Task: estimate the r2SCAN meta-GGA result for interstitial Cu (Cu_{i}) in Pd15Th4Zn (space group P4/mmm, No. 123).
Answer: volume change on inserting one Cu atom 17.9 Å3 and Cu-induced change in net cell magnetic moment (one atom added) 0.00 Bohr magnetons

Task: estimate the r2SCAN meta-GGA result for interstitial Cu in Cr5N6 (space group P63/mcm).
Answer: volume change on inserting one Cu atom 8.8 Å3 and Cu-induced change in net cell magnetic moment (one atom added) 1 Bohr magnetons

Task: estimate the r2SCAN meta-GGA result for interstitial Cu (Cu_{i}) in C3Sc4 (space group I-43d, No. 220).
Answer: volume change on inserting one Cu atom 21.7 Å3 and Cu-induced change in net cell magnetic moment (one atom added) 0.98 Bohr magnetons

Q: What does r2SCAN meta-GGA give for interstitial Cu (Cu_{i}) in Ni7Pt3 (space group Pmm2, No. 25) (remark: with one Ni atom pushed out of its site)?
A: The volume change on inserting one Cu atom is 18.9 Å3.

Q: What does r2SCAN meta-GGA give for interstitial Cu (Cu_{i}) in Mg2As2O7·2H2O (space group P21/c, No. 14)?
A: The volume change on inserting one Cu atom is 11.2 Å3 and the Cu-induced change in net cell magnetic moment (one atom added) is 0.00 Bohr magnetons.